| formula | case | functional | remark | result |
|---|---|---|---|---|
| porous organosilicate glass (SiCOH) with a CH3:Si ratio of 2:3 (Si27C18O45H54 model) | one H2 molecule, at the bottleneck of one simulation cell, centered 2.78 Å from the nearest atom of the unperturbed glass, shortest guest–host contact H···H 2.83 Å | r2SCAN on r2SCAN+rVV10 geometries | not checked against measurements; the glass is a bond-switching model; a lower path may be missing | Ea for permeation (highest transition state on the easiest route through the glass vs. the free gas) 0.00 eV; migration barrier from the lowest-energy site to the highest saddle point on the most favorable path through the glass 0.03 eV |
| densified a-SiO2 | one HF molecule, diffusion bottleneck of a single cell, in an Si6O6 ring, centered 1.8 Å from the closest atom of the guest-free glass, closest contact d(H–O) = 1.38 Å | r2SCAN+rVV10 | not checked against measurements; the glass is a bond-switching model | Ea for permeation (highest transition state on the easiest route through the glass vs. the free gas) 1.01 eV; migration barrier from the lowest-energy site to the highest saddle point on the most favorable path through the glass 1.50 eV; permeation-barrier zero-point correction ΔE_ZPE 0.10 eV |
| amorphous SiOC (9 at.% C, no H, modeled as Si42C10O64) | one NH3 molecule, at the bottleneck of one cell, ring of 9 Si, 2 C and 7 O atoms, centered 1.71 Å from the nearest atom of the unperturbed glass, shortest N–Si distance 1.90 Å | r2SCAN+rVV10 | not checked against measurements; the glass is a bond-switching model; for the intact gas, which may also react with the glass | Ea for permeation (highest transition state on the easiest route through the glass vs. the free gas) 0.38 eV; migration barrier from the lowest-energy site to the highest saddle point on the most favorable path through the glass 1.72 eV; permeation-barrier zero-point correction ΔE_ZPE 0.18 eV |
| Si32P4O74 supercell representing PSG with Si/P = 8 | one He atom | r2SCAN+rVV10 | not checked against measurements; the glass is a bond-switching model | overall permeation barrier along the optimal minimum-energy path (MEP) through the glass, referenced to the isolated gas species (5-cell median) 0.20 eV; ZPVE-corrected permeation energy barrier (top of the easiest percolation path through the glass, free gas taken as zero, median over 5 cells) 0.24 eV; median diffusion barrier over 5 cells (highest point on the lowest-barrier path through the glass, relative to the lowest-energy site) 0.24 eV; activation energy for diffusion with ZPE correction (peak of the most favourable route through the glass, measured from the lowest-energy site, median across 5 cells) 0.27 eV |
| a-Si:H (10% H, H12Si108 cell) | one H2 molecule, at the bottleneck of one cell, 8-membered Si ring, centered 1.19 Å from the nearest atom of the unperturbed glass, shortest contact H–H 1.62 Å | r2SCAN+rVV10 | not checked against measurements; a learned potential made the glass; for the intact gas, which may also react with the glass | Ea for permeation (highest transition state on the easiest route through the glass vs. the free gas) 1.50 eV; migration barrier from the lowest-energy site to the highest saddle point on the most favorable path through the glass 1.63 eV; permeation-barrier zero-point correction ΔE_ZPE 0.11 eV |
| a-SiBCN containing 8 at.% H (Si28B24N54C8H10 cell) | one Kr atom, at the bottleneck of one simulation cell, in a ring of 5 Si, 4 B, 1 C and 8 N atoms, centered 1.68 Å from the nearest atom of the unperturbed glass, shortest contact Kr–H 1.94 Å | r2SCAN+rVV10 | not checked against measurements; the glass is a bond-switching model | Ea for permeation (highest transition state on the easiest route through the glass vs. the free gas) 1.10 eV; migration barrier from the lowest-energy site to the highest saddle point on the most favorable path through the glass 1.42 eV; permeation-barrier zero-point correction ΔE_ZPE 0.02 eV |
| a-SiOCN containing 11 at.% H (Si40O40N18C10H14 cell) | one H2O molecule, at the bottleneck in one periodic cell, closest contact 2.18 Å between H of the gas and O of the glass, opening centred 3.09 Å from the nearest atom of the undisturbed structure | PBE0-D3(BJ) on r2SCAN+rVV10 geometries | not checked against measurements; the glass is a bond-switching model; for the intact gas, which may also react with the glass; the top is approximate, as no saddle converged | Ea for permeation (highest transition state on the easiest route through the glass vs. the free gas) -0.45 eV; migration barrier from the lowest-energy site to the highest saddle point on the most favorable path through the glass 0.32 eV |
| a-SiN:H ([H] = 20 at.%, cell composition Si44N62H26) | one N2 molecule, at the limiting constriction of one model cell, a ring with 7 Si and 7 N, centered 1.82 Å from the closest atom of the gas-free glass, tightest contact N–H at 2.21 Å | rev-vdW-DF2 on r2SCAN+rVV10 geometries | not checked against measurements; the glass is a bond-switching model; for the intact gas, which may also react with the glass | Ea for permeation (highest transition state on the easiest route through the glass vs. the free gas) 2.79 eV; migration barrier from the lowest-energy site to the highest saddle point on the most favorable path through the glass 2.25 eV |
| hydrogenated amorphous silicon carbonitride (SiCN:H) with 39% H (modelled as Si36N22C28H54) | one CH4 molecule, at one cell's bottleneck, in a ring of 13 Si, 10 C and 3 N atoms, centred 1.67 Å from the nearest atom of the undisturbed glass, closest contact H to H 1.75 Å | r2SCAN on r2SCAN+rVV10 geometries | not checked against measurements; the glass is a bond-switching model | Ea for permeation (highest transition state on the easiest route through the glass vs. the free gas) 1.03 eV; migration barrier from the lowest-energy site to the highest saddle point on the most favorable path through the glass 1.08 eV |
| organosilicate glass (SiCOH) with CH3/Si = 1/3 (Si30C10O55H30 model) | one triplet O2 molecule, at the limiting constriction of one model cell, a ring with 8 Si and 8 O, centered 1.38 Å from the closest atom of the gas-free glass, tightest contact O–H at 2.36 Å | rev-vdW-DF2 on r2SCAN+rVV10 geometries | not checked against measurements; the glass is a bond-switching model; the search can miss sites where the gas takes an electron or reacts | Ea for permeation (highest transition state on the easiest route through the glass vs. the free gas) 0.54 eV; migration barrier from the lowest-energy site to the highest saddle point on the most favorable path through the glass 0.75 eV |
| hydrogenated amorphous silicon carbide (SiC:H) with 42% H (modelled as Si40C44H60) | one Xe atom, at one cell's bottleneck, centred 1.45 Å from the nearest atom of the undisturbed glass, closest contact Xe to H 2.53 Å | rev-vdW-DF2 on r2SCAN+rVV10 geometries | not checked against measurements; the glass is a bond-switching model | Ea for permeation (highest transition state on the easiest route through the glass vs. the free gas) 2.15 eV; migration barrier from the lowest-energy site to the highest saddle point on the most favorable path through the glass 2.02 eV |
| Si4O5N2 (amorphous) | one Xe atom, at the bottleneck of one cell, ring of 6 Si, 3 N and 3 O atoms, centered 1.94 Å from the nearest atom of the unperturbed glass, shortest Xe–Si distance 2.79 Å | r2SCAN on r2SCAN+rVV10 geometries | not checked against measurements; a learned potential made the glass | Ea for permeation (highest transition state on the easiest route through the glass vs. the free gas) 4.48 eV; migration barrier from the lowest-energy site to the highest saddle point on the most favorable path through the glass 4.26 eV |
| amorphous organosilica (SiCOH) with a quarter of its siloxane linkages replaced by Si-CH2-Si (represented by Si32C16O48H32) | one CH4 molecule | r2SCAN on r2SCAN+rVV10 geometries | not checked against measurements; the glass is a bond-switching model; in some cells one of the path's saddles is unconfirmed, so the barrier may be too low | overall permeation barrier along the optimal minimum-energy path (MEP) through the glass, referenced to the isolated gas species (5-cell median) 1.10 eV; median diffusion barrier over 5 cells (highest point on the lowest-barrier path through the glass, relative to the lowest-energy site) 1.15 eV |
| amorphous fluorinated silicon oxide (SiOF) with 7 at.% fluorine (simulation cell Si36F8O68) | one HCl molecule, diffusion bottleneck of a single cell, in an Si8O8 ring, centered 2.35 Å from the closest atom of the guest-free glass, closest contact d(H–O) = 1.61 Å | r2SCAN on r2SCAN+rVV10 geometries | not checked against measurements; the glass is a bond-switching model | Ea for permeation (highest transition state on the easiest route through the glass vs. the free gas) 0.69 eV; migration barrier from the lowest-energy site to the highest saddle point on the most favorable path through the glass 0.91 eV |
| hydrogenated amorphous silicon carbonitride (a-SiCN:H, 21 at.% H, Si46N32C26H28 cell) | one triplet O2 molecule, bottleneck in one cell, ring of 9 Si + 4 C + 5 N, center 1.37 Å from the closest atom of the pristine glass, closest contact d(O–H) = 1.74 Å | rev-vdW-DF2 on r2SCAN+rVV10 geometries | not checked against measurements; the glass is a bond-switching model; the search can miss sites where the gas takes an electron or reacts; for the intact gas, which may also react with the glass; another electronic state may be lower | Ea for permeation (highest transition state on the easiest route through the glass vs. the free gas) 1.91 eV; migration barrier from the lowest-energy site to the highest saddle point on the most favorable path through the glass 1.95 eV |
| Si22C22O33H66 model of organosilicate glass (SiCOH) with a methyl-to-silicon ratio of 1 | one CH4 molecule, at the bottleneck of one simulation cell, centered 1.88 Å from the nearest atom of the unperturbed glass, shortest guest–host contact H···H 2.06 Å | PBE0-D3(BJ) on r2SCAN+rVV10 geometries | not checked against measurements; the glass is a bond-switching model; what the saddle joins is unconfirmed; the top is approximate, as no saddle converged | Ea for permeation (highest transition state on the easiest route through the glass vs. the free gas) 0.29 eV; migration barrier from the lowest-energy site to the highest saddle point on the most favorable path through the glass 0.56 eV |